When MnIn₂₃As₈Se₂₃Br [#8] is calculated with r2SCAN+rVV10, the bulk modulus is 33 GPa.
We ran HSE on SrPb₂SbAs [#160] and found that its band gap of a free layer in HSE06 is 0.70 eV.
When NaSr₂Y₃Ag₃Te₉ [#62] is calculated with r²SCAN, the formation energy is -1.28 eV/atom.
When SmMnSi₂ [#63] is calculated with r²SCAN, the formation energy is -0.66 eV/atom.
When K₄Ti₉Sb₆Te₆ [#166] is calculated with r2SCAN+rVV10, the density is 5.14 g/cm³, the energy above competing phases is 80 meV/atom, the cohesive energy is 3.95 eV/atom and the states at Fermi level is 0.37 per eV per atom.
We ran r2SCAN+rVV10 on LuAcS₃ [#62] and found that its bulk modulus is 78 GPa.
When PbZr₂GeO₈ [#121] is calculated with QSGW with the vertex, the band gap by QSGW with the vertex is 3.79 eV and the least direct gap by QSGW with the vertex is 3.93 eV.
We ran r2SCAN+rVV10 on Na₂Zr₃As₃S₂ [#139] and found that its net magnetic moment is 0.00 μB/atom.
When Na₁₈Ca₂Mg₂₀RhBi₁₉ [#75] is calculated with r2SCAN+rVV10, the density is 4.98 g/cm³, the energy above competing phases is 45 meV/atom, the cohesive energy is 2.42 eV/atom and the states at Fermi level is 0.11 per eV per atom.
Measurements on NiSb (P63/mmc) find a density of 8.74 g/cm³ (breithauptite, X-ray density). When breithauptite (NiSb) [#194] is calculated with r²SCAN, the density is 8.74 g/cm³, the energy above competing phases is -75 meV/atom, the cohesive energy is 3.83 eV/atom and the states at Fermi level is 0.43 per eV per atom.
We ran r²SCAN on the (0001) face of CaBi₂S₄ [#166] and found that its surface energy is 0.03 J/m2.
We ran HSE on MgZnGa₂Al₂Te₂Se₆ [#1] and found that its calculated band gap is 2.68 eV.
When Li4Mg2Mn2Sc3AlO12 [P2] is calculated with r2SCAN+U, the largest atomic moment is 4.19 μB, the magnetisation is 0.00 T and the lead of parallel spins over the best other order is -1 meV per magnetic atom.
When BaNbCN [P4/nmm] is calculated with r²SCAN, the surface energy of the lowest termination of the easiest face is 0.47 J/m² and the work function of the lowest termination of the easiest face is 0.94 eV.
We ran r²SCAN on CsBa7Ir12O38 [R3] and found that its calculated band gap is 0.00 eV.
We ran band alignment in G0W0 (on r2SCAN's bands) on the (0001) surface of La3BiO6 [R-3] and found that its ionisation energy by G0W0 at the most stable face is 4.55 eV and its electron affinity by G0W0 is 0.11 eV.
We ran r²SCAN on the (110) face of Sc₂TiN₃ [#139] and found that its work function is 2.41 eV.
We ran r²SCAN on ThCr₄C₄ [#87] and found that its density is 7.81 g/cm³, its energy above competing phases is -17 meV/atom, its cohesive energy is 5.74 eV/atom and its states at Fermi level is 0.37 per eV per atom.
When GdBi₆InGe₄Te₁₅ [#143] is calculated with r2SCAN+rVV10, the volume is 32.2 Å³/atom.
We ran r2SCAN+rVV10 on ordered ZnSe₀.₂₅S₀.₇₅ [#215] and found that its density is 4.51 g/cm³, its energy above competing phases is 8 meV/atom and its cohesive energy is 3.26 eV/atom.
When the (110) surface of BaIr2P2 [C2/c] is calculated with r²SCAN, the work function is 2.41 eV.
When KCuMgTe₂ [#156] is calculated with HSE06 with spin-orbit coupling, the excess of the least direct gap over the band gap by HSE06 with spin-orbit coupling is 0.00 eV and the narrowing of HSE06's band gap by spin-orbit coupling is 0.17 eV.
When TiTaVO7 [P213] is calculated with r²SCAN, the shear modulus is 35 GPa and the Young's modulus is 88 GPa.
When LiZnAs (F-43m) is measured, the band gap is 1.5 eV (direct) and the band gap is 1.51 eV. We ran HSE on Nowotny–Juza LiZnAs and found that its calculated least direct gap is 1.59 eV and its calculated band gap with spin-orbit coupling is 1.49 eV.